Calculated properties

r²SCAN+rVV10 gives Na₃NdPm₂Te₆ (space group C2/m) a distance between the nearest promethium and tellurium atoms of 3.15 angstrom, a distance between the nearest neodymium and tellurium atoms of 3.17 angstrom and a distance between the nearest sodium and tellurium atoms of 3.22 angstrom. r²SCAN+U predicts that MgTi₂VO₆ (space group R3) has a distance between the nearest titanium and oxygen atoms of 1.87 angstrom, a distance between the nearest magnesium and oxygen atoms of 2.03 angstrom and a distance between the nearest vanadium and oxygen atoms of 2.09 angstrom.